Formula & Symmetry & System & Functional & Remark & Result \\
\hline
amorphous InGaZnO_x (In/Ga/Zn molar ratio 1/2/1) & - & O atom (bonded to 2 In, 1 Ga and 1 Zn at 1.92 to 2.18 Å), defect-free quenched configuration #7 & HSE06 on r2SCAN geometries & such values missed their lab check; a learned potential made the glass; the sign means little, as η is near 1 & ¹⁷O quadrupole coupling C_Q (eQV_zz/h) 1.69 MHz \\
3C-silicon carbide & - & Si-site Mn, defect conc. 1E20/cm³, zero charge, 3 unpaired e⁻ & HSE06 (partly with r2SCAN force constants) + T-matrix and Boltzmann transport & the same calculation in r2SCAN missed its lab check; leaves out scattering by the defect's spin or reorientation; rough, as its electronic state depends on the k-points; rough, as a distortion around the defect is nearly unstable & κ_L (300 K, boundary MFP 20 nm) 28.0 W m-1 K-1; κ_L (300 K, boundary MFP 100 nm) 54.5 W m-1 K-1; κ_L (300 K, boundary MFP 1000 nm) 72.8 W m-1 K-1 \\
a Si vacancy near the interface of Al2O3 on 4H-SiC(0001) & - & 4.0 Å into the 4H-SiC from interface 2, the C face, (000-1), of 4H-SiC against Al2O3, at a site bonded to 4 C & TASK & one site in one model; the defect moves or rebonds away from this site; includes a wider rearrangement of the stack; involves a charge that breaks a bond of the interface's own; not converged with the cell's size; the same calculation in HSE06 missed its lab check & ε(+2/-2) − E_VBM, 4H-SiC 0.69 eV; ε(-2/-3) − E_VBM, 4H-SiC 2.22 eV \\
interstitial Cl in amorphous InGaZnO4 of low density (5.24 g/cm³) & - & mean over sites & HSE06 (relaxed in HSE06) & a learned potential made the glass; not checked against measurements; a lower hop is often missed; one hop doesn't show how mobile it is & minimum single-hop activation energy for Cl migration, q = -1 0.63 eV \\
tetragonal SrTiO3 & I4/mcm & Cr on Ti's site, charge -1, spin 3/2, about C1 symmetry, nucleus: Cr with 6 O at 1.97 to 1.99 Å, part of the defect and with the most spin & HSE06 & some of the distortion may be the host's own; its structure isn't quite that of the measured centre & site spin magnetisation (Voronoi-cell integration) 2.761 electrons; s contribution to the site's PAW-sphere spin magnetisation 0.020 electrons; p-projected spin magnetization within the atom's PAW sphere 0.026 electrons; d-projected spin magnetization within the atom's PAW sphere 2.740 electrons \\
reaction NiCp(NO)* → Ni(Cp)* + NO* on Si-terminated NiSi2(111) precovered with 7.8 Cl per nm² & - & supercell area of 1.15 nm² & harmonic transition-state theory on RPBE//rev-vdW-DF2 & an adsorbed state may be short-lived; the surface itself rearranges; the layer rearranges into a higher form than its reference, and a lower one may exist; only an estimate, as no saddle converged; may be too fast, as any rise to the separated fragments isn't counted; the reactant is unbound in this method, so this means little & log10 of the forward rate constant in s⁻¹ at 200 °C -20.0; log10 of the forward rate constant in s⁻¹ at 300 °C -14.7; log10 of the forward rate constant in s⁻¹ at 400 °C -11.0 \\
gaseous VI3 & - & name: vanadium triiodide & G0W0@ωB97X-D3(BJ)//ωB97X-D3(BJ) & not checked against measurements & binding energy of occupied level 13 counted down from the HOMO, degenerate levels counted once 12.1 eV; binding energy of occupied level 14 counted down from the HOMO, degenerate levels counted once 12.1 eV; binding energy of occupied level 15 counted down from the HOMO, degenerate levels counted once 21.1 eV; binding energy of occupied level 16 counted down from the HOMO, degenerate levels counted once 21.4 eV \\
(101) surface of α-cristobalite SiO2 with 4.9 Q³ silanols per nm² & - & reaction O-AlCl2* + N2H4 → O-AlCl(NHNH2)* + HCl (co-reactant's ligand exchange; following O-H* + AlCl3 → O-AlCl2* + HCl; the grafted Al is bonded to one O and one OH of the surface), cell area 1.63 nm² & HSE06-D3(BJ)//r2SCAN+rVV10 with a CCSD(T) cluster correction & not checked against measurements & final-state energy with the by-product desorbed, referenced to the isolated reactants 0.63 eV \\
hexagonal boron nitride & - & complex of B on the N site and B-site Mg, experimental lattice parameters, q = +2, S = 1/2, approximately Cs symmetry & PBEsol on HSE06 geometries & - & integrated spin density summed over all B sites 0.71 electrons; integrated spin density summed over all Mg sites 0.07 electrons; integrated spin density summed over all N sites 0.22 electrons \\
gaseous IrCp(PH3) & - & name: (cyclopentadienyl)(phosphine)iridium & G0W0@ωB97X-D3(BJ)//ωB97X-D3(BJ) & not checked against measurements & binding energy of occupied level 19 counted down from the HOMO, degenerate levels counted once 17.6 eV; binding energy of occupied level 20 counted down from the HOMO, degenerate levels counted once 18.0 eV; binding energy of occupied level 21 counted down from the HOMO, degenerate levels counted once 21.2 eV; binding energy of occupied level 22 counted down from the HOMO, degenerate levels counted once 22.5 eV; binding energy of occupied level 23 counted down from the HOMO, degenerate levels counted once 27.0 eV \\
beta-gallium oxide & No. 12 & complex of Ga-site Al and Ga-site Ca, charge 0, spin 1/2, on the Ga site with 6 O at a mean 2.00 Å and the Ga site with 6 O at a mean 2.00 Å, about C1 symmetry, nucleus: Ca with 6 O at 2.14 to 2.32 Å, part of the defect, 2.32 Å from the atom with the most spin & PBEsol on HSE06 geometries & - & calcium-43 NQCC -3.75 MHz; site spin magnetisation (Voronoi-cell integration) -0.003 electrons \\
monoclinic ZrO2 & P21/c & F on O's site next to Ge on Zr's site, charge 0, spin 1/2, on the O site with 3 Zr at a mean 2.09 Å, about C1 symmetry, nucleus: Zr with 7 O at 2.06 to 2.28 Å, 3.74 Å from the atom with the most spin & r2SCAN on HSE06 geometries & this charge is never the stable one & ⁹¹Zr quadrupole coupling constant C_Q -20.6 MHz; site spin magnetisation (Voronoi-cell integration) 0.005 electrons \\